* ordered In0.2Al0.8P0.6As0.4 (space group R3m): PBE+D3(BJ) (remark: doubtful: it includes the strain energy of another functional's geometry) energy of formation -0.43 eV/atom
* kesterite-type Cu2ZnSiSe4, Au_{Zn} defect, 1 out of 4: r2SCAN+D3(BJ)-ATM substitution energy 1.96 eV